Simulation summary

At the DFT-LDA level, Zr5Ge4 [P63/mcm] shows an electronic DOS in a window of about ±0.4 eV centered on the Fermi energy of 0.541 states/eV per atom.
At the DFT (PBEsol) level, AgAlSeSO8 [Cm] (remark: doubtful: the cell and its end members may not have kept one structure) shows an E_mix (ref. AgAlSe2O8 and AgAlS2O8, both C2/m) of 7.459 meV per atom.
According to DFT (r2SCAN), Ba2IrO4 [I4/mmm] has an electronic DOS in a window of about ±0.4 eV centered on the Fermi energy of 0.451 states/eV per atom.
At the hybrid DFT (HSE06) level, NiAsS [P213] shows an electronic DOS in a window of about ±0.4 eV centered on the Fermi energy of 0.398 states/eV per atom.
According to DFT (PBEsol), substitutional iridium on the nickel site (Ir_Ni) in BaNiO2 [Cmcm] (1-in-8 replacement) (remark: doubtful) has a total magnetic moment per cell of 0.325 μB and a largest local spin magnetic moment μ_spin of 0.100 μB.
At the r²SCAN+SOC level, the (010) facet of Sc2PtSn [P21/m] (film thickness 8.8 Å) shows an electron work function of 3.81 eV.
At the hybrid DFT (HSE06) level, Zr2NbCN2 [P-3m1] shows an electronic DOS in a window of about ±0.4 eV centered on the Fermi energy of 0.257 states/eV per atom.
According to r²SCAN+SOC, a neutral tellurium monovacancy (V_Te) in HfPTe [C2/m] (30-atom supercell) has an electronic DOS in a window of about ±0.4 eV centered on the Fermi energy of 0.182 states/eV per atom.